Relaxed structures from a DFT study of NbAl3 (I4/mmm); D022 structure, under a constant hydrostatic tension of 2 GPa, in tension along [001]

They can include metastable forms, forms that only their symmetry keeps from distorting, and reference structures, such as a clean host or a free molecule. Many lattices were held, and may come from another functional.

The crystal (NbAl3), relaxed in r2SCAN with the lattice free, under a hydrostatic tension of 2 GPa:
{"group": "I4/mmm", "cell": {"a": 3.851, "c": 8.618}, "sites": [["Al", "2b", 0, 0, 0.5], ["Al", "4d", 0, 0.5, 0.25], ["Nb", "2a", 0, 0, 0]]}

The crystal (NbAl3), relaxed in r2SCAN with its tensile strain held at 1% and its other strains free, under a hydrostatic tension of 2 GPa:
{"group": "I4/mmm", "cell": {"a": 3.846, "c": 8.704}, "sites": [["Al", "2b", 0, 0, 0.5], ["Al", "4d", 0, 0.5, 0.25], ["Nb", "2a", 0, 0, 0]]}

The crystal (NbAl3), relaxed in r2SCAN with its tensile strain held at 2.5% and its other strains free, under a hydrostatic tension of 2 GPa:
{"group": "I4/mmm", "cell": {"a": 3.84, "c": 8.833}, "sites": [["Al", "2b", 0, 0, 0.5], ["Al", "4d", 0, 0.5, 0.25], ["Nb", "2a", 0, 0, 0]]}

The crystal (NbAl3), relaxed in r2SCAN with its tensile strain held at 5% and its other strains free, under a hydrostatic tension of 2 GPa:
{"group": "I4/mmm", "cell": {"a": 3.831, "c": 9.049}, "sites": [["Al", "2b", 0, 0, 0.5], ["Al", "4d", 0, 0.5, 0.25], ["Nb", "2a", 0, 0, 0]]}

The crystal (NbAl3), relaxed in r2SCAN with its tensile strain held at 7.5% and its other strains free, under a hydrostatic tension of 2 GPa:
{"group": "I4/mmm", "cell": {"a": 3.825, "c": 9.264}, "sites": [["Al", "2b", 0, 0, 0.5], ["Al", "4d", 0, 0.5, 0.25], ["Nb", "2a", 0, 0, 0]]}

The crystal (NbAl3), relaxed in r2SCAN with its tensile strain held at 10% and its other strains free, under a hydrostatic tension of 2 GPa:
{"group": "I4/mmm", "cell": {"a": 3.82, "c": 9.48}, "sites": [["Al", "2b", 0, 0, 0.5], ["Al", "4d", 0, 0.5, 0.25], ["Nb", "2a", 0, 0, 0]]}

The crystal (NbAl3), relaxed in r2SCAN with its tensile strain held at 12.5% and its other strains free, under a hydrostatic tension of 2 GPa:
{"group": "I4/mmm", "cell": {"a": 3.817, "c": 9.695}, "sites": [["Al", "2b", 0, 0, 0.5], ["Al", "4d", 0, 0.5, 0.25], ["Nb", "2a", 0, 0, 0]]}

The crystal (NbAl3), relaxed in r2SCAN with its tensile strain held at 15% and its other strains free, under a hydrostatic tension of 2 GPa:
{"group": "I4/mmm", "cell": {"a": 3.813, "c": 9.911}, "sites": [["Al", "2b", 0, 0, 0.5], ["Al", "4d", 0, 0.5, 0.25], ["Nb", "2a", 0, 0, 0]]}

The crystal (NbAl3), relaxed in r2SCAN with its tensile strain held at 17.5% and its other strains free, under a hydrostatic tension of 2 GPa:
{"group": "I4/mmm", "cell": {"a": 3.809, "c": 10.126}, "sites": [["Al", "2b", 0, 0, 0.5], ["Al", "4d", 0, 0.5, 0.25], ["Nb", "2a", 0, 0, 0]]}

The crystal (NbAl3), relaxed in r2SCAN with its tensile strain held at 20% and its other strains free, under a hydrostatic tension of 2 GPa:
{"group": "I4/mmm", "cell": {"a": 3.805, "c": 10.342}, "sites": [["Al", "2b", 0, 0, 0.5], ["Al", "4d", 0, 0.5, 0.25], ["Nb", "2a", 0, 0, 0]]}

The crystal (NbAl3), relaxed in r2SCAN with its tensile strain held at 22.5% and its other strains free, under a hydrostatic tension of 2 GPa:
{"group": "I4/mmm", "cell": {"a": 3.801, "c": 10.557}, "sites": [["Al", "2b", 0, 0, 0.5], ["Al", "4d", 0, 0.5, 0.25], ["Nb", "2a", 0, 0, 0]]}

The crystal (NbAl3), relaxed in r2SCAN with its tensile strain held at 27.5% and its other strains free, under a hydrostatic tension of 2 GPa:
{"group": "I4/mmm", "cell": {"a": 3.795, "c": 10.988}, "sites": [["Al", "2b", 0, 0, 0.5], ["Al", "4d", 0, 0.5, 0.25], ["Nb", "2a", 0, 0, 0]]}

The crystal (NbAl3), relaxed in r2SCAN with its tensile strain held at 30% and its other strains free, under a hydrostatic tension of 2 GPa:
{"group": "I4/mmm", "cell": {"a": 3.792, "c": 11.203}, "sites": [["Al", "2b", 0, 0, 0.5], ["Al", "4d", 0, 0.5, 0.25], ["Nb", "2a", 0, 0, 0]]}

The crystal (NbAl3), relaxed in r2SCAN with its tensile strain held at 25% and its other strains free, under a hydrostatic tension of 2 GPa:
{"group": "I4/mmm", "cell": {"a": 3.798, "c": 10.772}, "sites": [["Al", "2b", 0, 0, 0.5], ["Al", "4d", 0, 0.5, 0.25], ["Nb", "2a", 0, 0, 0]]}

The crystal (NbAl3), relaxed in PBEsol with the lattice free, under a hydrostatic tension of 2 GPa:
{"group": "I4/mmm", "cell": {"a": 3.844, "c": 8.618}, "sites": [["Al", "2b", 0, 0, 0.5], ["Al", "4d", 0, 0.5, 0.25], ["Nb", "2a", 0, 0, 0]]}

The crystal (NbAl3), relaxed in PBEsol with its tensile strain held at 1% and its other strains free, under a hydrostatic tension of 2 GPa:
{"group": "I4/mmm", "cell": {"a": 3.839, "c": 8.705}, "sites": [["Al", "2b", 0, 0, 0.5], ["Al", "4d", 0, 0.5, 0.25], ["Nb", "2a", 0, 0, 0]]}

The crystal (NbAl3), relaxed in PBEsol with its tensile strain held at 2.5% and its other strains free, under a hydrostatic tension of 2 GPa:
{"group": "I4/mmm", "cell": {"a": 3.833, "c": 8.834}, "sites": [["Al", "2b", 0, 0, 0.5], ["Al", "4d", 0, 0.5, 0.25], ["Nb", "2a", 0, 0, 0]]}

The crystal (NbAl3), relaxed in PBEsol with its tensile strain held at 5% and its other strains free, under a hydrostatic tension of 2 GPa:
{"group": "I4/mmm", "cell": {"a": 3.825, "c": 9.049}, "sites": [["Al", "2b", 0, 0, 0.5], ["Al", "4d", 0, 0.5, 0.25], ["Nb", "2a", 0, 0, 0]]}

The crystal (NbAl3), relaxed in PBEsol with its tensile strain held at 7.5% and its other strains free, under a hydrostatic tension of 2 GPa:
{"group": "I4/mmm", "cell": {"a": 3.818, "c": 9.265}, "sites": [["Al", "2b", 0, 0, 0.5], ["Al", "4d", 0, 0.5, 0.25], ["Nb", "2a", 0, 0, 0]]}

The crystal (NbAl3), relaxed in PBEsol with its tensile strain held at 10% and its other strains free, under a hydrostatic tension of 2 GPa:
{"group": "I4/mmm", "cell": {"a": 3.814, "c": 9.48}, "sites": [["Al", "2b", 0, 0, 0.5], ["Al", "4d", 0, 0.5, 0.25], ["Nb", "2a", 0, 0, 0]]}

The crystal (NbAl3), relaxed in PBEsol with its tensile strain held at 12.5% and its other strains free, under a hydrostatic tension of 2 GPa:
{"group": "I4/mmm", "cell": {"a": 3.809, "c": 9.696}, "sites": [["Al", "2b", 0, 0, 0.5], ["Al", "4d", 0, 0.5, 0.25], ["Nb", "2a", 0, 0, 0]]}

The crystal (NbAl3), relaxed in PBEsol with its tensile strain held at 15% and its other strains free, under a hydrostatic tension of 2 GPa:
{"group": "I4/mmm", "cell": {"a": 3.805, "c": 9.911}, "sites": [["Al", "2b", 0, 0, 0.5], ["Al", "4d", 0, 0.5, 0.25], ["Nb", "2a", 0, 0, 0]]}

The crystal (NbAl3), relaxed in PBEsol with its tensile strain held at 17.5% and its other strains free, under a hydrostatic tension of 2 GPa:
{"group": "I4/mmm", "cell": {"a": 3.801, "c": 10.127}, "sites": [["Al", "2b", 0, 0, 0.5], ["Al", "4d", 0, 0.5, 0.25], ["Nb", "2a", 0, 0, 0]]}

The crystal (NbAl3), relaxed in PBEsol with its tensile strain held at 20% and its other strains free, under a hydrostatic tension of 2 GPa:
{"group": "I4/mmm", "cell": {"a": 3.798, "c": 10.342}, "sites": [["Al", "2b", 0, 0, 0.5], ["Al", "4d", 0, 0.5, 0.25], ["Nb", "2a", 0, 0, 0]]}

The crystal (NbAl3), relaxed in PBEsol with its tensile strain held at 22.5% and its other strains free, under a hydrostatic tension of 2 GPa:
{"group": "I4/mmm", "cell": {"a": 3.794, "c": 10.558}, "sites": [["Al", "2b", 0, 0, 0.5], ["Al", "4d", 0, 0.5, 0.25], ["Nb", "2a", 0, 0, 0]]}

The crystal (NbAl3), relaxed in PBEsol with its tensile strain held at 27.5% and its other strains free, under a hydrostatic tension of 2 GPa:
{"group": "I4/mmm", "cell": {"a": 3.788, "c": 10.988}, "sites": [["Al", "2b", 0, 0, 0.5], ["Al", "4d", 0, 0.5, 0.25], ["Nb", "2a", 0, 0, 0]]}

The crystal (NbAl3), relaxed in PBEsol with its tensile strain held at 30% and its other strains free, under a hydrostatic tension of 2 GPa:
{"group": "I4/mmm", "cell": {"a": 3.785, "c": 11.204}, "sites": [["Al", "2b", 0, 0, 0.5], ["Al", "4d", 0, 0.5, 0.25], ["Nb", "2a", 0, 0, 0]]}

The crystal (NbAl3), relaxed in PBEsol with its tensile strain held at 25% and its other strains free, under a hydrostatic tension of 2 GPa:
{"group": "I4/mmm", "cell": {"a": 3.791, "c": 10.773}, "sites": [["Al", "2b", 0, 0, 0.5], ["Al", "4d", 0, 0.5, 0.25], ["Nb", "2a", 0, 0, 0]]}

The crystal (NbAl3), relaxed in RPBE with the lattice free, under a hydrostatic tension of 2 GPa:
{"group": "I4/mmm", "cell": {"a": 3.896, "c": 8.732}, "sites": [["Al", "2b", 0, 0, 0.5], ["Al", "4d", 0, 0.5, 0.25], ["Nb", "2a", 0, 0, 0]]}

The crystal (NbAl3), relaxed in RPBE with its tensile strain held at 1% and its other strains free, under a hydrostatic tension of 2 GPa:
{"group": "I4/mmm", "cell": {"a": 3.891, "c": 8.82}, "sites": [["Al", "2b", 0, 0, 0.5], ["Al", "4d", 0, 0.5, 0.25], ["Nb", "2a", 0, 0, 0]]}

The crystal (NbAl3), relaxed in RPBE with its tensile strain held at 2.5% and its other strains free, under a hydrostatic tension of 2 GPa:
{"group": "I4/mmm", "cell": {"a": 3.885, "c": 8.951}, "sites": [["Al", "2b", 0, 0, 0.5], ["Al", "4d", 0, 0.5, 0.25], ["Nb", "2a", 0, 0, 0]]}

The crystal (NbAl3), relaxed in RPBE with its tensile strain held at 5% and its other strains free, under a hydrostatic tension of 2 GPa:
{"group": "I4/mmm", "cell": {"a": 3.877, "c": 9.169}, "sites": [["Al", "2b", 0, 0, 0.5], ["Al", "4d", 0, 0.5, 0.25], ["Nb", "2a", 0, 0, 0]]}

The crystal (NbAl3), relaxed in RPBE with its tensile strain held at 7.5% and its other strains free, under a hydrostatic tension of 2 GPa:
{"group": "I4/mmm", "cell": {"a": 3.871, "c": 9.387}, "sites": [["Al", "2b", 0, 0, 0.5], ["Al", "4d", 0, 0.5, 0.25], ["Nb", "2a", 0, 0, 0]]}

The crystal (NbAl3), relaxed in RPBE with its tensile strain held at 10% and its other strains free, under a hydrostatic tension of 2 GPa:
{"group": "I4/mmm", "cell": {"a": 3.866, "c": 9.606}, "sites": [["Al", "2b", 0, 0, 0.5], ["Al", "4d", 0, 0.5, 0.25], ["Nb", "2a", 0, 0, 0]]}

The crystal (NbAl3), relaxed in RPBE with its tensile strain held at 12.5% and its other strains free, under a hydrostatic tension of 2 GPa:
{"group": "I4/mmm", "cell": {"a": 3.862, "c": 9.824}, "sites": [["Al", "2b", 0, 0, 0.5], ["Al", "4d", 0, 0.5, 0.25], ["Nb", "2a", 0, 0, 0]]}

The crystal (NbAl3), relaxed in RPBE with its tensile strain held at 15% and its other strains free, under a hydrostatic tension of 2 GPa:
{"group": "I4/mmm", "cell": {"a": 3.858, "c": 10.042}, "sites": [["Al", "2b", 0, 0, 0.5], ["Al", "4d", 0, 0.5, 0.25], ["Nb", "2a", 0, 0, 0]]}

The crystal (NbAl3), relaxed in RPBE with its tensile strain held at 17.5% and its other strains free, under a hydrostatic tension of 2 GPa:
{"group": "I4/mmm", "cell": {"a": 3.854, "c": 10.261}, "sites": [["Al", "2b", 0, 0, 0.5], ["Al", "4d", 0, 0.5, 0.25], ["Nb", "2a", 0, 0, 0]]}

The crystal (NbAl3), relaxed in RPBE with its tensile strain held at 20% and its other strains free, under a hydrostatic tension of 2 GPa:
{"group": "I4/mmm", "cell": {"a": 3.851, "c": 10.479}, "sites": [["Al", "2b", 0, 0, 0.5], ["Al", "4d", 0, 0.5, 0.25], ["Nb", "2a", 0, 0, 0]]}

The crystal (NbAl3), relaxed in RPBE with its tensile strain held at 25% and its other strains free, under a hydrostatic tension of 2 GPa:
{"group": "I4/mmm", "cell": {"a": 3.844, "c": 10.916}, "sites": [["Al", "2b", 0, 0, 0.5], ["Al", "4d", 0, 0.5, 0.25], ["Nb", "2a", 0, 0, 0]]}

The crystal (NbAl3), relaxed in RPBE with its tensile strain held at 27.5% and its other strains free, under a hydrostatic tension of 2 GPa:
{"group": "I4/mmm", "cell": {"a": 3.841, "c": 11.134}, "sites": [["Al", "2b", 0, 0, 0.5], ["Al", "4d", 0, 0.5, 0.25], ["Nb", "2a", 0, 0, 0]]}

The crystal (NbAl3), relaxed in RPBE with its tensile strain held at 30% and its other strains free, under a hydrostatic tension of 2 GPa:
{"group": "I4/mmm", "cell": {"a": 3.838, "c": 11.352}, "sites": [["Al", "2b", 0, 0, 0.5], ["Al", "4d", 0, 0.5, 0.25], ["Nb", "2a", 0, 0, 0]]}

The crystal (NbAl3), relaxed in RPBE with its tensile strain held at 22.5% and its other strains free, under a hydrostatic tension of 2 GPa:
{"group": "I4/mmm", "cell": {"a": 3.847, "c": 10.697}, "sites": [["Al", "2b", 0, 0, 0.5], ["Al", "4d", 0, 0.5, 0.25], ["Nb", "2a", 0, 0, 0]]}
